DFT results

Compound	Symmetry	Case	Functional	Remark	Result
HfSi	Pnma	nitrogen at an interstitial site next to a hafnium vacancy (N_{i}–V_{Hf})	DFT-PBEsol	not checked against measurements	formation energy relative to that of N's most stable site (extreme Hf-rich limit, where a native defect costs no energy) 6.29 eV; formation energy relative to that of N's most stable site (extreme Si-rich limit, where a native defect costs no energy) 0.19 eV; formation energy relative to that of N's most stable site (chemical potentials midway between their two extremes) 2.51 eV
AuAl	P2_1/m	rearranged defect that replaces one Au with N, beta = 92°	DFT-r2SCAN	not checked against measurements; a lower pair with a displaced host atom isn't counted	formation energy relative to that of N's most stable site (extreme Au-rich limit, where a native defect costs no energy) 0.00 eV; formation energy relative to that of N's most stable site (extreme Al-rich limit, where a native defect costs no energy) 0.00 eV; formation energy relative to that of N's most stable site (chemical potentials midway between their two extremes) 0.00 eV
Al2Y	Fd-3m	interstitial N next to a vacancy of Y	DFT-r2SCAN	not checked against measurements	formation energy relative to that of N's most stable site (extreme Al-rich limit, where a native defect costs no energy) 0.57 eV; formation energy relative to that of N's most stable site (extreme Y-rich limit, where a native defect costs no energy) 3.25 eV; formation energy relative to that of N's most stable site (chemical potentials midway between their two extremes) 1.91 eV